First-principles data

Q: What does rev-vdW-DF2//r2SCAN+rVV10 give for Hf(NEtMe)4 adsorbed on α-quartz SiO2(0001) with 9.7 geminal silanols per nm² (adsorbed as the whole molecule, 0.70 per square nanometre) (remark: the same calculation in r2SCAN+rVV10 missed its lab check; at best metastable, as a reacted form is lower in r2SCAN+rVV10)?
A: The ΔE_ads (negative means binding) is -0.63 eV.

Q: What does r2SCAN+rVV10 give for MeSH adsorbed on fluorinated monoclinic HfO2(-111), with 18.3 F per nm² (adsorbed as the whole molecule, 0.76 per square nanometre) (remark: not checked against measurements; the surface is metastable, as it has a lower form; a bond of the surface opens)?
A: The ΔE_ads (negative means binding) is -0.91 eV.